Calculated properties

[DFT-PBEsol] Zn₂PBr (space group No. 122), uniaxially strained by -1.5% along [001]: lowest optical phonon frequency at Γ (imaginary shown as negative) = 46.34 cm-1, relative permittivity εr (electronic contribution, averaged over directions) = 6.722, long-wavelength index of refraction (isotropic average) = 2.593, signed birefringence (nε − nω) = 0.026